DFT results

MS-PBEl gives Pt substituting for Cu in TiCu2Al (P63/mmc) (1 in 16) (remark: doubtful: it includes the strain energy of another functional's geometry) a substitution energy of -1.6 eV. DFT-r2SCAN predicts that a Sb_Ta center in AlTa2C MAX phase (1/16 substitution) has a lattice constant a of 3.087 Å, a cell length c of 14.13 Å, an average distance from the dopant site to its 3 nearest neighbors of 2.641 Å and a per-atom volume change ΔV/V_0 of 2.108 %.